First-principles data

| Compound | Symmetry | System | Theory | Remark | Substitution energy [eV] |
|---|---|---|---|---|---|
| wurtzite AlAs | P63mc | Si(As) center, 1 in 24 | r2SCAN+D4 | doubtful: it includes the strain energy of another functional's geometry | 2.6 |